Task: estimate the r2SCAN+SOC result for Ti2HfNbC4 [P4mm] (on the lattice of Ti2TaNbC4).
Answer: density of states within about 0.2 eV of the Fermi energy 0.223 states/eV per atom